DFT results

Calculations on MgZr2N3 in Pnma with r2SCAN, from the optical spectrum yield an intraband plasma frequency of 4.72 eV.

Calculations on VTc in Pm-3m with r2SCAN, from the optical spectrum yield an intraband plasma frequency of 5.47 eV.

With r2SCAN, from the optical spectrum, we obtain for Ga8Sn2O15 in C2/c (wavelength: 633, thickness: 10) an intraband plasma frequency of 2.00 eV.

With r2SCAN, from the optical spectrum, we obtain for rhodium ditelluride (RhTe2) in Pnnm an intraband plasma frequency of 4.19 eV.

With r2SCAN, from the optical spectrum, we obtain for Ba2Mg17 in R-3m an intraband plasma frequency of 3.30 eV.

Calculations on Si3C13 in P2 with r2SCAN+rVV10, from the optical spectrum yield an intraband plasma frequency of 2.20 eV.

Measurements on CrO2 (rutile, P42/mnm) find a plasma energy of 2 eV (film, approximate, decoupled (unscreened) plasma energy, optical reflectivity). With r2SCAN, from the optical spectrum, we obtain for rutile CrO2 in P42/mnm an intraband plasma frequency of 2.09 eV.

With r2SCAN+rVV10, from the optical spectrum, we obtain for Te5Se in I4/mmm an intraband plasma frequency of 9.81 eV.